DFT results

Within LDA, a sheet of Ge₂SeTe (P2₁/m) (2L) is found to have an electron affinity of 4.19 eV.

SnSi2Ge3 (I-4m2) was studied in GGA-PBEsol, where its volume equals 23.6 Å³/atom.

the (112̄0) GaAlO₃ surface (R3c) (9.7-Å-thick slab) was studied in MACE-MPA-0 (machine-learned potential), where its surface energy equals 1.57 J/m2.

A sheet of BiSbSeTe2 (P2/m) (2 layers) was studied in PBE+D3(BJ), where its electron affinity equals 4.47 eV.

Within r²SCAN, the (010) Cd₃S₂Se surface (Imm2) (12.6-Å-thick slab) is found to have a surface energy of 0.45 J/m2.

The (100) facet of WP₂ (tungsten diphosphide) (C2/m) (11.2-Å-thick slab) was studied in rev-vdW-DF2 (remark: doubtful: it includes the strain energy of another functional's geometry), where its surface energy equals 1.84 J/m2.

Within LDA, the (10-11) surface of BaMg2Sb2 (P-3m1) (11.2 Å film) is found to have a calculated band gap of 0.84 eV.

Substitutional germanium on the aluminum site (Ge_Al) (site 2 of 2) in InGaAl₂N₄ (Pm) (1 out of 8) was studied in rSCAN (remark: doubtful: it includes the strain energy of another functional's geometry), where its substitution energy equals 4.35 eV.

Within HSE06@PBE, the (110) facet of orthorhombic tridymite (silica) (C222₁) (4.4-Å-thick slab) is found to have a calculated band gap of 7.23 eV. In the lab, bulk SiO2 (phase not stated) shows a band gap of 9.0 eV (indirect).

A sheet of MnP2SnS6 was studied in r²SCAN, where its electron affinity equals 4.02 eV.

Substitutional gallium on the zinc site (Ga_Zn) (next to 3 Sn and 7 Zn) in Zn₃Sn (Pmmn) (with 16.7% gallium) was studied in RPBE, where its density of states within about 0.4 eV of the Fermi level equals 0.366 states/eV per atom.

the (112̄0) PdAu surface (R3̄m) (9.8-Å-thick slab) was studied in rSCAN (remark: doubtful), where its density of states within about 0.2 eV of the Fermi level equals 0.688 states/eV per atom.

Substitutional arsenic on the silicon site (As_Si) (next to 1 Ni, 5 Pt and 2 Si) in NiPt₃Si₄ (Pm) (with 6.25% arsenic) was studied in r2SCAN+rVV10, where its density of states within about 0.4 eV of the Fermi level equals 0.276 states/eV per atom.

A neutral H vacancy (site 2 of 2) in a sheet of CaH4CdO4 (20-atom cell) was studied in PBE+D3(BJ) (remark: doubtful), where its ionization energy equals 4.48 eV.

A neutral P vacancy (site 2 of 2) in Mg3P2 (Ia-3) (40-atom cell) was studied in GGA-PBE (remark: doubtful: the moment doesn't fit the electron count, so bands are partly filled on this k-mesh), where its net spin moment of the cell equals 0.849 μB and its largest spin moment on one atom equals 0.015 μB.

A neutral nitrogen-site vacancy (V_N) in spinel hafnium(IV) nitride (in the nitrogen-rich limit, using a cell of 28 atoms) was studied in GGA-PBE (remark: doubtful: it includes the strain energy of another functional's geometry), where its defect formation energy equals 3.92 eV.

Substitutional germanium on the arsenic site (Ge_As) in Nb₃As (Pm3̄n) (with 12.5% germanium) was studied in r²SCAN, where its lattice constant a equals 5.126 Å, its mean distance from the doped site to its 12 nearest neighbours equals 2.868 Å and its change in volume per atom equals 0.172 %.

A neutral single vacancy (V_Ge) in simple cubic germanium (Pm3̄m) (32-site supercell) was studied in r²SCAN, where its mean outward shift of the defect site's first shell of neighbours equals 0.096 Å and its largest shift of a host atom equals 0.096 Å.

W substituting for V in AuAlV2O7 (C2) (1 in 6) was studied in GGA-PBE (remark: doubtful: it includes the strain energy of another functional's geometry), where its substitution energy equals 1.67 eV.

A sheet of Cu₂STe (P4mm) (4L) was studied in LDA (remark: doubtful), where its work function equals 4.99 eV.

The (110) facet of niningerite (magnesium sulfide) (5.5-Å-thick slab) was studied in PW91, where its ionization energy equals 4.73 eV.

Within GGA-PBEsol, Sn₃Ge₃N₈ (P6̄) is found to have a mean electron mass of 0.16 m_e.

Within SevenNet-l3i5 (machine-learned potential), HfTaSi (Ima2) is found to have a shear modulus (Hill average) of 63.48 GPa, a Young's modulus (Hill average) of 168.9 GPa, a Poisson's ratio (Hill average) of 0.330, a longitudinal speed of sound in a polycrystal of 4.514 km/s, a transverse speed of sound in a polycrystal of 2.272 km/s and an elastic Debye temperature of 292.5 K.

the (001) Nb₂MoSi₆ surface (C222) (19.6-Å-thick slab) was studied in PET-OMat-S (machine-learned potential), where its surface energy equals 1.82 J/m2.

Within r²SCAN, the (001) surface of MnAu2 (I4/mmm) (8.7 Å film) (remark: doubtful: it includes the strain energy of another functional's geometry) is found to have a surface energy of 1.30 J/m2.

Within r²SCAN, the (110) LiRh₂As surface (Fm3̄m) (8.3-Å-thick slab) is found to have a density of states within about 0.2 eV of the Fermi level of 0.513 states/eV per atom.

the (110) Na₂CdPb surface (F4̄3m) (5.3-Å-thick slab) was studied in GGA-PBEsol, where its calculated band gap equals 0.00 eV.

Within LDA, the (010) C54-titanium disilicide surface (8.2-Å-thick slab) is found to have a density of states within about 0.2 eV of the Fermi level of 0.545 states/eV per atom.

A (11-20) film of GaAlN₂ (thickness of about 8 Å, with substitution of the outermost Ga by In) was studied in r2SCAN+rVV10, where its electron affinity equals 3.80 eV.

Sr₃CdF₈ (Pm3̄m) was studied in PET-MAD-S 1.6 (machine-learned potential), where its shear modulus (Hill average) equals 31.62 GPa, its Young's modulus (Hill average) equals 83.92 GPa, its highest zone-centre vibration of the computed cell equals 365.3 cm⁻¹, its energy of mixing from CdF2 and SrF2 in the Fm-3m structure equals 17.95 meV/atom, its Poisson's ratio (Hill average) equals 0.327 and its longitudinal speed of sound in a polycrystal equals 5.089 km/s.

A (0001) film of TaSi₂ (tantalum disilicide) (thickness of about 9 Å, with substitution of the outermost Si by Sn) was studied in revPBE, where its density of states within about 0.2 eV of the Fermi level equals 0.695 states/eV per atom.

Within r2SCAN0, the (100) surface of Ga5NP3As (Imm2) (7.5 Å film) is found to have an ionization energy of 5.90 eV.